[PBE+U] Na5Co2F12 (P1) (remark: the magnetic order is undecided): maximum magnetic moment on an individual atom = 0.88 μB, μ_0M_s = 0.05 T, energetic preference for ferromagnetism over the lowest-lying alternative ordering = -8 meV per magnetic atom
[HSEsol] monoclinic CsNbI4Cl2 (Cm, monoclinic): volume per atom = 43.7 Å³ per atom
[PBE] hexagonal CsI (P63/mmc, hexagonal): ρ = 2.88 g/cm^3, energy of cohesion = 2.55 eV per atom; vs experiment: CsI (Pm-3m): density 4.526 g/cm³ (given as specific gravity), cohesive energy 128.3 kcal/mol, or 2.782 eV per atom (298 K)
[PBE] tetragonal Cs5FeO4 (I-4, tetragonal): magnetization M = 0.00 Bohr magnetons per atom
[r²SCAN+U] tetragonal AlCrTaO6 (P42nm, tetragonal): maximum magnetic moment on an individual atom = 1.77 μB, μ_0M_s = 0.26 T, energetic preference for ferromagnetism over the lowest-lying alternative ordering = 3.8 meV per magnetic atom
[r2SCAN] orthorhombic V3Fe4Cu (Cmmm, orthorhombic): enthalpy of formation = 0.01 eV per atom
[r2SCAN] tetragonal RbKLaTaO5 (P4/nmm, tetragonal): ρ = 5.36 g/cm^3, energy of cohesion = 5.97 eV per atom
[r2SCAN] Bi2WO6 (C2/m): ρ = 9.31 g/cm^3, ΔE vs. competing phases = 22 meV per atom, energy of cohesion = 5.11 eV per atom; vs experiment: Bi2WO6 (Pca21): density 9.5 g/cm³
[PBE] monoclinic Na3CrO4(O2)2 (P2, monoclinic): magnetization M = 0.25 Bohr magnetons per atom
[r2SCAN] D019 Co3Pt (P63/mmc): maximum magnetic moment on an individual atom = 2.04 μB, μ_0M_s = 1.47 T, magnitude of the spin polarization at the Fermi level = 43 %, energetic preference for ferromagnetism over the lowest-lying alternative ordering = 98 meV per magnetic atom; vs experiment: saturation magnetisation 1.382 T (hexagonal)
[r2SCAN] Dion–Jacobson layered perovskite CsLaNb2O7: ρ = 5.47 g/cm^3, ΔE vs. competing phases = 10 meV per atom, energy of cohesion = 6.50 eV per atom
[r²SCAN+U] monoclinic Ag3CoF6 (C2/m, monoclinic): ρ = 5.48 g/cm^3
[r2SCAN] monoclinic Nb3F14 (C2/m, monoclinic): maximum magnetic moment on an individual atom = 0.40 μB, μ_0M_s = 0.00 T, energetic preference for ferromagnetism over the lowest-lying alternative ordering = -11 meV per magnetic atom
[r2SCAN] Na2LiLuI6 (C2): ρ = 4.27 g/cm^3, ΔE vs. competing phases = 13 meV per atom, energy of cohesion = 3.04 eV per atom
[PBE] orthorhombic Cr3BC (Cmcm, orthorhombic): magnetization M = 0.00 Bohr magnetons per atom
[r²SCAN+U, with Eu²⁺ and U = 5 eV] trigonal EuBe3Al2O7 (P3m1, trigonal): position of the lowest unoccupied 4f level (r2SCAN+U) = 12.4 eV, r2SCAN+U energy of the highest occupied 4f state = 1.8 eV
[r2SCAN] orthorhombic Ba2PdO3 (Immm, orthorhombic): K_0 = 97 GPa
[HSE06] SiS2-type BeI2: calculated E_g (direct) = 4.99 eV
[r2SCAN] ScGa (P4/mmm): enthalpy of formation = -0.64 eV per atom
[HSE06] rhombohedral Mn4As2Te (R-3m, rhombohedral): calculated energy band gap = 1.18 eV
[r2SCAN] rhombohedral La2Au7Sb3 (R32, rhombohedral): ρ = 12.06 g/cm^3, ΔE vs. competing phases = 51 meV per atom, energy of cohesion = 3.84 eV per atom, N(E_F) = 0.28 per eV per atom
[r²SCAN+U] KCrCl2 (I4/mcm): enthalpy of formation = -1.37 eV per atom
[r²SCAN+rVV10] O3-type NaCrS2 (R-3m, rhombohedral): ρ = 3.28 g/cm^3, energy of cohesion = 4.04 eV per atom; vs experiment: density 3.3 g/cm³ (caswellsilverite, calculated from cell, X-ray)
[the learned potential PET-MAD, at its own relaxed structure and not DFT's] rhombohedral La3SbO4Br (R3m, rhombohedral): volume after relaxation with a machine learning potential = 21.29 Å³ per atom, ML-potential energy of formation for structures optimised with the same potential = -3.100 eV per atom, ΔE_MLIP vs. competing phases (all phases MLIP-relaxed) = 53 meV per atom